Computed values

We ran r2SCAN + T-matrix and Boltzmann transport on Li on Hf's site in monoclinic HfO2 (P21/c) (charge -3, no free-carrier scattering, 1e20 defects/cm³, averaged over directions) (remark: this method missed its lab check on dopants that give free carriers; the defect's scattering is probably a little low; the host's anharmonic force constants fit less well than usual; rough, as an atom is too loosely held to be harmonic) and found that its phonon thermal conductivity degradation (T = 300 K) is 28 % and its 300 K thermal resistivity rise due to defects is 30 m K/kW.

When the elementary step CH3OH* → CH3O* + H* on EtCp-covered Ru(0001) (1.9 EtCp nm⁻²) (periodic surface cell of 1.59 square nanometres) is calculated with RPBE//rev-vdW-DF2 (remark: any barrier to entering the layer is left out), the E_TS − E(gas-phase reactant) is 1.13 eV.

We ran scalar-relativistic r2SCAN on an isolated pair of neutral Zr and Mo atoms (lowest electronic state found, spin-unrestricted) (remark: spin-contaminated, so the true ground state's may differ) and found that its excess of α over β electrons at an interatomic distance of 0.4 Å is 0.00, its excess of α over β electrons at an interatomic distance of 0.45 Å is 0.00, its excess of α over β electrons at an interatomic distance of 0.5 Å is 0.00 and its excess of α over β electrons at an interatomic distance of 2 Å is 2.

When I atom loss from gas-phase RhOI2⁻ to give RhOI⁻ is calculated with ωB97M-V//ωB97X-D3(BJ) (remark: not checked against measurements; unsure, as CCSD(T) disagrees), the ΔE_diss(0 K) is 2.25 eV.

We ran DD-RSH-CAM on Ag incorporated on the Si sublattice (Ag_Si) in α-Si3N4 (P31c, trigonal) (Wyckoff 6c, CN = 4 (N), d_avg = 1.74 Å) and found that its Ag–N nearest-neighbour bond length for charge +1 is 1.91 Å, its off-centre displacement of the Ag atom at charge +1 is 0.36 Å, its Ag–N nearest-neighbour bond length for charge 0 is 2.00 Å, its off-centre displacement of the Ag atom at charge 0 is 0.17 Å, its Ag–N nearest-neighbour bond length for charge -1 is 2.03 Å and its off-centre displacement of the Ag atom at charge -1 is 0.21 Å.

We ran ωB97M-V/C-PCM//B3LYP-D4 on water-induced Si-C bond scission in the Si(OH)3-C(SiH3)3 cluster model of SiC or SiCO in aqueous solution (+3 explicit H2O, pure H2O, direct, no adduct) (remark: this method missed its lab check) and found that its free energy of the pre-reaction complex with respect to the isolated reactants at 25 °C is 5.6 kJ/mol, its Gibbs energy of the transition state relative to the separated reactants (Si-O forms, Si-C breaks and 4 H transfers, 25 °C) is 134.5 kJ/mol and its ΔG of the product complex vs. separated reactants (25 °C) is -54.4 kJ/mol.

When Si(nPr)(OMe)3 adsorbed on bare Mo(110) (adsorbed without dissociation, 0.65/nm²) is calculated with r2SCAN+rVV10 (remark: at best metastable, as a reacted form is lower in r2SCAN+rVV10), the shortest interfacial O-Mo bond, adsorbate O to substrate Mo is 2.31 Å, the maximum adsorption-induced C–O bond length change is 0.031 Å and the maximum adsorption-induced Si–O bond length change is 0.028 Å.

When gaseous Zn(OMe)2 (name: dimethoxozinc) is calculated with binary-encounter-Bethe (BEB) theory on Hartree-Fock orbitals with an ωB97M-V threshold (remark: not checked against measurements), the ionization rate constant K_iz for Maxwellian electrons at T_e = 2 eV is 2.4e-16 m³/s, the ionization rate constant K_iz for Maxwellian electrons at T_e = 3 eV is 1.9e-15 m³/s, the ionization rate constant K_iz for Maxwellian electrons at T_e = 5 eV is 1.3e-14 m³/s and the ionization rate constant K_iz for Maxwellian electrons at T_e = 10 eV is 7e-14 m³/s.

We ran optB88-vdW//rev-vdW-DF2 on Cu(acac)2 on Cu(111) (acac: acetylacetonate) (remark: the same calculation in rev-vdW-DF2 missed its lab check) and found that its E_ads (negative if bound) is -1.80 eV and its ΔE_form (ref. Cu(s), CH4(g), H2O(g), H2(g)) is 9.72 eV.

We ran PBEsol ΔSCF on r2SCAN+rVV10 geometries on a surface Al atom (bonded to 6 Ni and 3 Al, and to F of the adsorbate; 0.1 Å above the adsorbate-free surface's top heavy atom) beside reacted ClF3 (split into Cl (on Al and Ni) and 3 × F (on Al)) on clean NiAl(110) (at a coverage of 1.08/nm²) (remark: its lab check passed, but had no case like this; other products may be lower) and found that its Al 2p3/2 relative binding energy (substrate line set to zero) is 0.46 eV.

We ran HSE06 on r2SCAN geometries on Cu_i in amorphous Na2Si2O5 (charge state +1, averaged over cells) (remark: not checked against measurements; a learned potential made the glass; a saddle is unconfirmed; a lower path may be missing) and found that its E_m (10 Å, from lowest-energy site) is 1.82 eV.

When an isolated pair of neutral Ti and As atoms (lowest electronic state found, spin-unrestricted) is calculated with scalar-relativistic Hartree-Fock (remark: unlike r2SCAN's), the excess of α over β electrons at an interatomic distance of 1.8 Å is 3.